Computed values

| Formula | Case | Functional | Newly formed Bi–In bond distance in the final state [angstrom] | Newly formed C–P bond distance in the final state [angstrom] |
|---|---|---|---|---|
| clean InP(001)-2×4 with mixed dimers | reaction Bi(CH3)3(g) → Bi(CH3)2* + CH3* (dissociative adsorption; Bi(CH3)2 goes to the In atom and CH3 to the P atom) at the two atoms of one dimer (bare In and bare P), 2.77 nm² cell | r2SCAN+rVV10 | 2.90 | 1.86 |